When CdPb2SeSTe (space group Cm) is calculated with AM05 (remark: doubtful: it includes the strain energy of another functional's geometry), the enthalpy of mixing ΔH_mix from the P3m1 end members Pb2CdSe2Te and Pb2CdS2Te is 3.692 meV per atom.
When Cd2Pb4SeS3Te2 (space group Cm) is calculated with HSE06 (remark: doubtful: it includes the strain energy of another functional's geometry), the enthalpy of mixing ΔH_mix from the P3m1 end members Pb2CdSe2Te and Pb2CdS2Te is 3.385 meV per atom.